Formula & Space group & Method & Remark & Result \\
\hline
ordered SrSe0.75Te0.25 & I4/mmm & hybrid DFT (HSE06) & - & elastic constant C44 20.57 GPa; Poisson's ratio (Voigt–Reuss–Hill average) 0.231; vL (polycrystal) 4.101 km s⁻¹; aggregate shear-wave velocity VS 2.425 km s⁻¹; Debye temperature from elastic constants 250.3 K \\
Au3Ag2 & I4/mmm & EAM (force field) & - & elastic constant C44 47.44 GPa; Poisson's ratio (Voigt–Reuss–Hill average) 0.391; vL (polycrystal) 3.384 km s⁻¹; aggregate shear-wave velocity VS 1.432 km s⁻¹; Debye temperature from elastic constants 188.1 K \\
Ba2ScTiO6 & Fm-3m & hybrid DFT (HSE06) & - & elastic constant C44 79.80 GPa; largest local magnetic moment (spin contribution) 0.192 μB; Poisson's ratio (Voigt–Reuss–Hill average) 0.299; vL (polycrystal) 6.583 km s⁻¹; aggregate shear-wave velocity VS 3.524 km s⁻¹; Debye temperature from elastic constants 491.8 K \\
Mg4Zn3 & P63/m & MACE-MPA-0 (machine-learned potential) & - & elastic constant C44 17.53 GPa; Poisson's ratio (Voigt–Reuss–Hill average) 0.337; vL (polycrystal) 4.088 km s⁻¹; aggregate shear-wave velocity VS 2.030 km s⁻¹; Debye temperature from elastic constants 255.6 K \\
AuAg4 & R-3m & PET-OMAD-S (machine-learned potential) & - & elastic constant C44 34.44 GPa; Poisson's ratio (Voigt–Reuss–Hill average) 0.357; vL (polycrystal) 3.741 km s⁻¹; aggregate shear-wave velocity VS 1.765 km s⁻¹; Debye temperature from elastic constants 231.6 K \\
Ta2W4CN5 & P3m1 & SevenNet-0 (machine-learned potential) & - & elastic constant C44 55.20 GPa; Poisson's ratio (Voigt–Reuss–Hill average) 0.371 \\
Co3NiAl3 & R3m & PET-OMat-S (machine-learned potential) & - & elastic constant C44 70.00 GPa; Poisson's ratio (Voigt–Reuss–Hill average) 0.296; vL (polycrystal) 6.104 km s⁻¹; aggregate shear-wave velocity VS 3.284 km s⁻¹; Debye temperature from elastic constants 471.7 K \\
CsLiTeBr6 & P312 & SevenNet-l3i5+D3(BJ) (machine-learned potential) & - & elastic constant C44 5.26 GPa; highest Gamma-point phonon wavenumber of the calculated cell 242.4 1/cm; Poisson's ratio (Voigt–Reuss–Hill average) 0.315; vL (polycrystal) 2.181 km s⁻¹; aggregate shear-wave velocity VS 1.134 km s⁻¹; Debye temperature from elastic constants 112.1 K \\
ordered Cd0.4Zn0.6S0.4Te0.6 & R3m & Stillinger-Weber (force field) & - & elastic constant C44 24.98 GPa; Poisson's ratio (Voigt–Reuss–Hill average) 0.311; vL (polycrystal) 4.332 km s⁻¹; aggregate shear-wave velocity VS 2.270 km s⁻¹; Debye temperature from elastic constants 252.8 K \\
CaPdZnGa & R3m & SevenNet-0 (machine-learned potential) & - & elastic constant C44 12.87 GPa; Poisson's ratio (Voigt–Reuss–Hill average) 0.362; vL (polycrystal) 3.782 km s⁻¹; aggregate shear-wave velocity VS 1.760 km s⁻¹; Debye temperature from elastic constants 214.4 K \\
Pt4Cu3Al & C2/m & EAM (force field) & doubtful: it relaxed to a cell whose proportions differ from the given one's by over 8% & elastic constant C44 80.11 GPa; Poisson's ratio (Voigt–Reuss–Hill average) 0.370; vL (polycrystal) 4.147 km s⁻¹; aggregate shear-wave velocity VS 1.881 km s⁻¹; Debye temperature from elastic constants 265.9 K \\
AlSe & Cm & MACE-MPA-0+D3(BJ) (machine-learned potential) & - & elastic constant C44 13.50 GPa; Poisson's ratio (Voigt–Reuss–Hill average) 0.270 \\
Fe3Pd2 & P4/mmm & PET-OMat-S (machine-learned potential) & - & elastic constant C44 85.64 GPa; Poisson's ratio (Voigt–Reuss–Hill average) 0.324 \\
ordered In0.75Ga0.25P0.5Sb0.5 & P3m1 & MACE-MPA-0 (machine-learned potential) & - & elastic constant C44 21.03 GPa; Poisson's ratio (Voigt–Reuss–Hill average) 0.311; empirically estimated Vickers hardness 3.480 GPa \\
BPSe4 & I-4 & PET-OMat-S (machine-learned potential) & - & elastic constant C44 35.01 GPa; Poisson's ratio (Voigt–Reuss–Hill average) 0.145; vL (polycrystal) 3.749 km s⁻¹; aggregate shear-wave velocity VS 2.416 km s⁻¹; Debye temperature from elastic constants 273.2 K \\
Ti3Cu4Si2 & P-62m & PET-MAD-S 1.6 (machine-learned potential) & - & elastic constant C44 90.76 GPa; Poisson's ratio (Voigt–Reuss–Hill average) 0.284; vL (polycrystal) 6.279 km s⁻¹; aggregate shear-wave velocity VS 3.450 km s⁻¹; Debye temperature from elastic constants 481.1 K \\
TaCo6Ge6 & P6/mmm & PET-OMat-S (machine-learned potential) & - & elastic constant C44 79.34 GPa; Poisson's ratio (Voigt–Reuss–Hill average) 0.274; vL (polycrystal) 5.625 km s⁻¹; aggregate shear-wave velocity VS 3.140 km s⁻¹; Debye temperature from elastic constants 442.4 K \\
CsK2OCl & P4/mbm & DFT (r2SCAN) & - & elastic constant C44 8.00 GPa; Poisson's ratio (Voigt–Reuss–Hill average) 0.266; vL (polycrystal) 3.446 km s⁻¹; aggregate shear-wave velocity VS 1.945 km s⁻¹; Debye temperature from elastic constants 207.4 K \\
Sr2Ca4La & P3m1 & MACE-MPA-0 (machine-learned potential) & - & elastic constant C44 7.09 GPa; Poisson's ratio (Voigt–Reuss–Hill average) 0.293; vL (polycrystal) 3.392 km s⁻¹; aggregate shear-wave velocity VS 1.834 km s⁻¹; Debye temperature from elastic constants 171.9 K \\
ordered Mg0.5Hg0.5SiP2 & I-4 & DFT-PBEsol & - & elastic constant C44 50.07 GPa; Poisson's ratio (Voigt–Reuss–Hill average) 0.300; vL (polycrystal) 5.674 km s⁻¹; aggregate shear-wave velocity VS 3.030 km s⁻¹; Debye temperature from elastic constants 366.6 K \\
ordered Cs0.2Rb0.8I & R-3m & PET-OMat-S (machine-learned potential) & - & elastic constant C44 6.72 GPa; Poisson's ratio (Voigt–Reuss–Hill average) 0.286; vL (polycrystal) 2.084 km s⁻¹; aggregate shear-wave velocity VS 1.140 km s⁻¹; Debye temperature from elastic constants 100.1 K \\
PtPd4Ag4 & I4/mmm & EAM (force field) & - & elastic constant C44 64.74 GPa; Poisson's ratio (Voigt–Reuss–Hill average) 0.370; vL (polycrystal) 4.056 km s⁻¹; aggregate shear-wave velocity VS 1.843 km s⁻¹; Debye temperature from elastic constants 247.7 K \\
LaRhGa & P4/nmm & PET-MAD-S 1.6 (machine-learned potential) & - & elastic constant C44 22.93 GPa; Poisson's ratio (Voigt–Reuss–Hill average) 0.266; vL (polycrystal) 3.381 km s⁻¹; aggregate shear-wave velocity VS 1.909 km s⁻¹; Debye temperature from elastic constants 223.0 K \\
half-Heusler HfPtPb & - & DFT-PBEsol & - & elastic constant C44 64.89 GPa; Poisson's ratio (Voigt–Reuss–Hill average) 0.317; vL (polycrystal) 3.846 km s⁻¹; aggregate shear-wave velocity VS 1.993 km s⁻¹; Debye temperature from elastic constants 237.6 K \\